Computed values

Crystal  Space group  Case  Method  δ(Sb) relative to InSb [mm/s]  Quadrupolar coupling constant at the Sb nucleus [mm/s]  V_zz(Sb) [×10²¹ V/m²]  η of the EFG at Sb
Ni4Y2Ge3Sb  P-4m2, No. 115  121Sb Mössbauer resonance  r²SCAN  1.60  7.33  -16.7  0.00
TlPd5Sb  P4/mmm, No. 123  121Sb Mössbauer resonance  r²SCAN  2.18  1.69  -3.85  0.00
CdNaSbS3  C2/c, No. 15  121Sb Mössbauer resonance  r²SCAN  -4.21  10.99  -25.1  0.32
Cs4GeSb2Cl12  R-3m, No. 166  121Sb Mössbauer resonance  r2SCAN+rVV10  -9.25  2.89  -6.59  0.00
Pd7CuSb2  I4/mmm  121Sb Mössbauer spectrum  r²SCAN  1.33  3.74  -8.54  0.00
MgScSb  P4/nmm, No. 129  121Sb Mössbauer resonance  r²SCAN  1.57  1.89  -4.31  0.00
FeZr6Sb2  P-62m, No. 189  121Sb Mössbauer resonance  r²SCAN  2.13  -0.52  1.18  0.05
TmPb2SbO6  C2/c, No. 15  121Sb Mössbauer resonance  r²SCAN  8.36  -1.39  3.17  0.31